| formula | symmetry | method | computed bandgap energy [eV] |
|---|---|---|---|
| Na2OsO4 | P-62m | r2SCANh | 1.42 |
| Gd6WO12 | R-3, No. 148 | HSE | 4.39 |